First-principles data

Co2AlSi2 [P-3m1, no. 164], biaxial ε_∥ = -0.75%, (10-10) plane | HSE | volume: 11.7 A^3/atom
NaMgBN2 [I-4m2, no. 119], -2.25% axial strain in the [001] direction | SevenNet-l3i5 (machine-learned potential) | volume: 15.1 A^3/atom
SrYAl4 [F-43m, no. 216], biaxial ε_∥ = +1%, (110) plane | PET-OMAD-S (machine-learned potential) | volume: 21.5 A^3/atom
Ta3W2Mo [Cmmm, no. 65] | HISS | volume: 16.7 A^3/atom
ScGe2SbS5 [Cm, no. 8] | r2SCAN+rVV10 | volume: 22.6 A^3/atom
Ge3Si2C [P3m1, no. 156], biaxial ε_∥ = +1%, (10-10) plane | r²SCAN | volume: 18.4 A^3/atom
AgIn3As2Se2 [P-4m2] | rMS-RPBEl | volume: 29.0 A^3/atom
Zn2Ge2P3Bi [C2, no. 5] | r2SCAN+SOC | volume: 22.3 A^3/atom
Mg2Mn5STe6 [R3m] | GGA-PBEsol (remark: not the ground state) | volume: 29.7 A^3/atom
Ba2AuN [R3m, no. 160] | PET-MAD-S 1.6 (machine-learned potential) | volume: 28.0 A^3/atom
MgZnO2 [P3m1], 2 + 2 superlattice | PET-MAD-S 1.6 (machine-learned potential) | volume: 11.8 A^3/atom
Mn3BiI3 [Pm] | r²SCAN (remark: not the ground state; doubtful: it relaxed to a cell whose proportions differ from the given one's by over 8%) | volume: 38.9 A^3/atom
AgCuZnSnTe4 [I-4, no. 82] | GGA-PBEsol | volume: 29.5 A^3/atom
ordered Mg0.5Zn0.5Te [I-42d, no. 122], biaxial ε_∥ = -0.5%, (110) plane | SG4 | volume: 30.3 A^3/atom
NaInSi [P4/nmm, no. 129] | GGA-PBEsol | volume: 24.2 A^3/atom
SrAgF4 [I4/mcm, no. 140] | SevenNet-l3i5 (machine-learned potential) | volume: 16.1 A^3/atom